{"formula": "Li3NaSiO4", "sg": "I4_1/a", "case": "Si monovacancy (VSi)", "xc": "r2SCAN with HSE06 band edges", "remark": "further charges may be stable", "ZPL of the conduction-band-to-defect transition (initial charge state -1) [eV]": 3.34, "relaxation energy for electron capture in charge state -1 [eV]": 1.82, "PL peak position for radiative electron capture by the -1 charge state [eV]": 1.53, "PL FWHM (300 K, electron capture, initial charge -1) [eV]": 0.84}